formula  symmetry  system  functional  κ_C/(κ_P + κ_C) at room temperature (phonon BTE, ML potential) [%]  four-phonon scattering fraction for heat-carrying phonons at room temperature (BTE, MLIP) [%]  phonon mean free path at 50% cumulative lattice thermal conductivity at room temperature (BTE, machine-learning potential) [nm]
monoclinic Li₂CaMgCl₆  C2/c  temperature: 300  Boltzmann equation in PET-MAD, on a structure that the potential relaxed and DFT didn't  32  17  10.9
rhombohedral LaWN₃ (lanthanum tungsten nitride)  R3c  temperature: 300  Boltzmann equation in PET-MAD, on a structure that the potential relaxed and DFT didn't  5  5  36.5
tetragonal BaClF (barium fluorochloride)  P4/nmm  temperature: 300  Boltzmann equation in PET-MAD, on a structure that the potential relaxed and DFT didn't  4  10  12.6
hexagonal BeAuScS₃  P6₃mc  temperature: 300  Boltzmann equation in PET-OMAD, on a structure that the potential relaxed and DFT didn't  1  10  26.7